Simulation summary

bare, unpassivated (10-10) AlN, N atom (bonded to H and 2 C, and to Al of the surface; donating an H bond to N) of intact adsorbed HNMe2, coverage = 1.08/nm2; r²SCAN ΔSCF on r²SCAN+rVV10 geometries (remark: its lab check passed, but had no case like this); N 1s core-level binding energy (CLBE, from the surface's pre-adsorption vacuum level, aligned to one measured peak): 405.29 eV; N 1s CLS relative to the substrate component: 4.18 eV; initial-state component of the N 1s binding energy shift with respect to the substrate line: 3.15 eV; final-state contribution to the N 1s core-level shift relative to the substrate peak: 1.03 eV
OH-terminated α-cristobalite SiO2(101) bearing 4.9 single Si–OH groups per square nanometer, N atom (in C12H29HfN3; bonded to 2 C and Hf; N-C 1.46 Å, N-Hf 2.02 Å; one of 2 alike) of the adsorbed product of the step O-Hf(NEt2)3* + H → O-Hf(NEt2)2(NEtCHMe)* + H2 (earlier: Hf(NEt2)4 binds at O-H and loses NEt2 as HNEt2), coverage = 0.61/nm2; PBEsol ΔSCF on r²SCAN+rVV10 geometries (remark: its lab check passed, but had no case like this; the product may have lower forms); N 1s core-level binding energy (CLBE, from the surface's pre-adsorption vacuum level, aligned to one measured peak): 402.83 eV
clean β-Si3N4(0001) surface, surface N atom (bonded to 3 Si; 1.7 Å below the surface's top heavy atom; N-Si 1.70 to 1.75 Å; one of 9 alike); r²SCAN ΔSCF on r²SCAN+rVV10 geometries (remark: its lab check passed, but had no case like this; the surface is metastable, as it has a lower form); N 1s XPS binding energy on the vacuum scale with single-line experimental calibration: 402.98 eV
clean monoclinic HfO2(-111) surface, N atom (in C4H10N; bonded to H and C, and to Hf of the surface) of reacted SiH2(NHtBu)2 (split into C4H12NSi (on Hf and O) and C4H10N (on Hf)), coverage = 0.76/nm2; PBEsol ΔSCF on r²SCAN+rVV10 geometries (remark: its lab check passed, but had no case like this; other products may be lower); N 1s core-level binding energy (CLBE, from the surface's pre-adsorption vacuum level, aligned to one measured peak): 402.28 eV
bare Rh(111) surface, N atom (bonded to 2 H and C, and to Rh of the surface) of intact adsorbed MeNH2, coverage = 1.01/nm2; r²SCAN ΔSCF on r²SCAN+rVV10 geometries (remark: its lab check passed, but had no case like this); N 1s core-level binding energy relative to EF (calibrated against one experimental peak): 399.90 eV
bare TiN(100), surface N atom (bonded to 5 Ti, and to Al of the adsorbate; 0.2 Å above the adsorbate-free surface's top heavy atom) beside intact adsorbed AlCl3, coverage 0.86 per nm²; r²SCAN ΔSCF on r²SCAN+rVV10 geometries (remark: its lab check passed, but had no case like this); N 1s core-level binding energy relative to EF (calibrated against one experimental peak): 397.35 eV; N 1s CLS relative to the substrate component: 0.13 eV; initial-state component of the N 1s binding energy shift with respect to the substrate line: -0.05 eV; final-state contribution to the N 1s core-level shift relative to the substrate peak: 0.18 eV
Ge(100)(2×1) with 0.5 ML OH and 0.5 ML H paired on each dimer, with OH confined to one side of the row, N atom (in C6H18HfN3; bonded to 2 C and Hf; one of 3 alike) of the adsorbed product of the step O-H* + Hf(NMe2)4 → O-Hf(NMe2)3* + HNMe2, coverage = 0.78/nm2; HSE06 ΔSCF on r²SCAN+rVV10 geometries (remark: its lab check passed, but had no case like this; the product may have lower forms); N 1s core-level binding energy (CLBE, from the surface's pre-adsorption vacuum level, aligned to one measured peak): 402.62 eV
Ru(0001) with one hcp-bound O atom per four top-layer Ru atoms (2×2 periodicity), N atom (bonded to 2 H and C, and to Ru of the surface; donating an H bond to O) of intact adsorbed aniline, coverage = 0.99/nm2; PBEsol ΔSCF on r²SCAN+rVV10 geometries (remark: its lab check passed, but had no case like this); N 1s core-level binding energy relative to EF (calibrated against one experimental peak): 399.94 eV
clean a-InGaZnO4 slab, N atom (in C8H24N4Ta; bonded to 2 C and Ta, and to Ga of the surface) of the adsorbed product of the step Ta(NMe2)5 → Ta(NMe2)4* + NMe2*, coverage = 0.86/nm2; r²SCAN ΔSCF on r²SCAN+rVV10 geometries (remark: its lab check passed, but had no case like this; one small patch, and a learned potential made the glass; the product may have lower forms); N 1s core-level binding energy (CLBE, from the surface's pre-adsorption vacuum level, aligned to one measured peak): 404.33 eV